First-principles data

## phosphosilicate glass with one P to eight Si (modelled as Si32P4O74), reaction P=O + HF → P(F)-OH of one molecule with one P=O bond, mean over 3 typical bonds
rev-vdW-DF2 on r2SCAN+rVV10 geometries results
remark: barely checked against measurements; the glass is a bond-switching model; probably about 0.2 eV too low, to judge by coupled cluster on molecules
ΔE‡ (relative to the separated gas molecule and glass): 0.56 eV
Ea (from the molecule's lowest state next to the bond): 1.16 eV

## a-SiCN:H with 39 at.% H (modeled as Si36N22C28H54), reaction Si-CH3 + HF → Si-F + CH4 of one molecule with one Si-CH3 bond, lowest found in a search over such bonds
r2SCAN on r2SCAN+rVV10 geometries results
remark: barely checked against measurements; the glass is a bond-switching model; probably about 0.2 eV too low, to judge by coupled cluster on molecules
ΔE‡ (relative to the separated gas molecule and glass): 1.16 eV

## bare Cu(111), reaction HfCl4 → HfCl3* + Cl* at a full inhibitor layer of butylamine (bound by BuNH2 → C4H10N* + ½ H2; 6.1 per nm²), 1.48 nm² cell
r2SCAN+rVV10 results
remark: not checked against measurements; an inhibitor lifts off the surface, over an unknown barrier; from a constrained structure, not a true saddle; includes a rearrangement of the surface; the inhibitors move aside, over an unknown barrier
ΔETS (vs. separated reactants): 0.10 eV
activation energy Ea referenced to the adsorbed state: 0.40 eV
ETS(inhibited) − ETS(uninhibited), each at its best site: 1.21 eV

## amorphous SiO2 with 4.1×10¹⁴ OH/cm², reaction O-[C3H9Si]* + ZnEt2 → O-ZnEt* + [C3H9Si]Et (ZnEt2 = diethylzinc) at a full inhibitor layer of (dimethylamino)trimethylsilane (bound by SiMe3(NMe2) + H* → SiC3H9* + C2H7N; 2.8 per nm²), 1.45 nm² cell
ωB97M-V//r2SCAN+rVV10 results
remark: not checked against measurements; one patch of a glass that a learned potential made; the slab has a lower form
ΔETS (vs. separated reactants): 1.38 eV
activation energy Ea referenced to the adsorbed state: 2.01 eV
reaction energy from the separated reactants to the adsorbed products: -0.50 eV
overall energy change of reaction from isolated reactants to isolated products: 0.10 eV

## TiN(111), with a full layer of O in the places of the next N, and H on one O in three, reaction O-H* + MoCl5 → O-MoCl4* + HCl, 0.93 nm² cell
optB88-vdW//r2SCAN+rVV10 results
remark: r2SCAN+rVV10 missed its lab check on barriers; the saddle may be that of another motion
ΔETS (vs. separated reactants): -1.04 eV

## amorphous HfO2 with 6.7×10¹⁴ OH/cm², reaction O-H* + Hf(NEtMe)4 → O-Hf(NEtMe)3* + HNEtMe (Hf(NEtMe)4 = tetrakis(ethylmethylamido)hafnium) at a full inhibitor layer of bis(dimethylamino)dimethylsilane (bound by SiMe2(NMe2)2 + H* → SiC4H12N* + C2H7N; 1.7 per nm²), less one molecule per cell,, 1.19 nm² cell
rev-vdW-DF2//r2SCAN+rVV10 results
remark: not checked against measurements; one patch of a glass that a learned potential made; other bonds change too
ΔETS (vs. separated reactants): -1.06 eV
ETS(inhibited) − ETS(uninhibited), each at its best site: 0.70 eV
reaction energy from the separated reactants to the adsorbed products: -1.08 eV
overall energy change of reaction from isolated reactants to isolated products: -2.14 eV

## bare Co(0001), reaction Ru(tmm)(CO)3 → C7H5O3Ru* + H* (by C-H scission; Ru(tmm)(CO)3 = tricarbonyl(trimethylenemethane)ruthenium) at a full inhibitor layer of 3-hexyne (bound by hexyne → C6H9* + ½ H2; 3.4 per nm²), 1.47 nm² cell
r2SCAN+rVV10 results
remark: not checked against measurements; the top may be a constrained point on the way into the layer
ΔETS (vs. separated reactants): 1.90 eV
ETS(inhibited) − ETS(uninhibited), each at its best site: 4.29 eV

## bare Mo(110), reaction MoO2Cl2 → MoOCl2* + O* at a full inhibitor layer of methanethiol (bound by MeSH → CH3S* + ½ H2; 7.8 per nm²), 1.54 nm² cell
r2SCAN+rVV10 results
remark: not checked against measurements; the top may be a constrained point on the way into the layer
ΔETS (vs. separated reactants): -0.49 eV
ETS(inhibited) − ETS(uninhibited), each at its best site: 4.67 eV